{"compound": "cubic perovskite SrTiO3", "system": "-1.2% [111] uniaxial strain", "measured": "unstrained SrTiO3 (cubic perovskite, Pm-3m): smallest direct gap = 3.75 eV (Γ-Γ)", "method": "PBE0", "computed minimum direct band gap [eV]": 4.322}
{"compound": "InGaSe2", "space_group": "R3m, no. 160", "system": "[1-100] axis strained by +4.5%, remaining dimensions unchanged", "method": "rev-vdW-DF2", "remark": "without LO-TO splitting", "top zone-centre optical mode [cm-1]": 247}
{"compound": "NaLaPb2O6", "space_group": "I-42m", "method": "mBJ", "hole effective mass mh* harmonically averaged over directions [m₀]": 0.797}
{"compound": "hexagonal La2O3", "space_group": "P-3m1, no. 164", "system": "under biaxial strain of -2.4% in the (0001) plane, other dimensions fixed", "measured": "unstrained La2O3 (P-3m1): band gap = 5.5 eV", "method": "GW (G0W0@PBE)", "computed band gap [eV]": 5.7}
{"compound": "Cu3Sn", "space_group": "Pm-3m, no. 221", "system": "lattice fixed to that of Pt3Sn", "method": "PBE", "density of electronic states g(E) within roughly 0.2 eV on either side of the Fermi level [states/eV per atom]": 0.322, "average vF [10⁵ m/s]": 10.30}
{"compound": "Mn2FeCo", "space_group": "P4mm, no. 99", "method": "PBE", "magnetic moment [μB/atom]": 1.7}
{"compound": "InGa2Sb3", "space_group": "P3m1, no. 156", "system": "pressure: 1.5 GPa", "method": "PBEsol", "volume [Å³/atom]": 30}
{"compound": "Ba2Fe4P3Br3", "space_group": "Amm2, no. 38", "method": "PBE", "magnetic moment [μB/atom]": 0.9}
{"compound": "Li2BiNbO6", "space_group": "R-3, no. 148", "system": "pressure: 4 GPa", "method": "PBE", "volume [Å³/atom]": 11}
{"compound": "layered perovskite Sr2MoO4", "system": "lattice fixed to that of Sr2SnO4", "method": "PBEsol", "magnetic moment [μB/atom]": 0.2}
{"compound": "Hf3ZrC3N", "space_group": "Pmmm, no. 47", "method": "PBE", "density of electronic states g(E) within roughly 0.2 eV on either side of the Fermi level [states/eV per atom]": 0.182}
{"compound": "Al2SeS", "space_group": "Pmn21", "system": "-0.5% uniaxial strain along [001]", "method": "PBE", "εs": 9}